DFT results

HSE06+D3 run on In1 S1 Se1 Tl1 (space group R3m, #160) finished: magnetic moment = 0.00 μ_B/atom
r²SCAN run on Ga1 O6 Sb1 Sn1 (space group P4₂nm, #102) finished: magnetic moment = 0.00 μ_B/atom
r²SCAN+rVV10 run on Pb1 S2 Sn1 (space group P2₁/m, #11) finished: magnetic moment = 0.00 μ_B/atom
r²SCAN run on Al3 Ti2 Zn1 (space group Cmmm, #65) finished: magnetic moment = 0.00 μ_B/atom
PBE0 run on lutetium scandate (LuScO₃) (space group P6₃cm, #185) finished: magnetic moment = 0.00 μ_B/atom
r²SCAN+rVV10 run on Ti3Os3SiP2 (space group P-62m) finished: magnetic moment = 0.00 μ_B/atom
HSE06 run on Al1 B2 N3 (space group Imm2, #44) finished: magnetic moment = 0.00 μ_B/atom
r²SCAN run on boron oxide (B₂O₃) (space group Aea2, #41) finished: magnetic moment = 0.00 μ_B/atom